First-principles data

1. Ca2SO (space group P4/mmm): revPBE+D3(BJ) (remark: doubtful: the cell and its end members may not have kept one structure) energy of mixing from CaO and CaS in the Fm-3m structure 273.4 meV/atom